When Cr on C's site in 4H-SiC (P63mc) (4H polytype, quasi-cubic (k) C site, neutral, 2 unpaired electrons, Cr relaxed off the site, like an interstitial beside a vacancy) is calculated with r2SCAN, the chromium–silicon separation (3 closest Si atoms neighbouring Cr or its initial position) is 2.14 Å, the Cr–Si stretching force constant for the 3 nearest Si atoms among the neighbors of Cr and of its initial site is 15.7 eV/Å², the shortest Cr–C distance among the neighbors of Cr and of its initial site is 2.28 Å, the radial force constant for the shortest Cr–C contact (counting C atoms neighbouring Cr or its unrelaxed site) is 4.0 eV/Å², the chromium–carbon separation (2nd–3rd closest C atoms neighbouring Cr or its initial position) is 2.30 Å and the Cr–C stretching force constant for the 2nd to 3rd nearest C atoms among the neighbors of Cr and of its initial site is 3.4 eV/Å².